Calculated properties

compound; symmetry; method; onset of direct absorption at 1 per μm [eV]; calculated onset above band gap [eV]; onset of direct absorption at 10 per μm [eV]; direct absorption at 589 nm [per μm]; efficiency of an ideal solar cell 0.5 μm thick by direct absorption [%]
BaVOF₄; #29; r²SCAN+U shifted to the HSE06 gap; 3.10; 0.01; 3.14; 0.00; 2.6
Tl₁₀Hg₃Cl₁₆; #87; r²SCAN+rVV10 shifted to the HSE06 gap; 3.36; 0.05; 3.63; 0.00; 1.9
Ba₂Co₂PaO₆; #166; r²SCAN+U shifted to the HSE06 gap; 3.31; 0.14; 3.48; 0.00; 2.3
Mg₂ScPaN₄; #10; r²SCAN shifted to the HSE06 gap; 3.23; 0.63; 3.72; 0.00; 2.0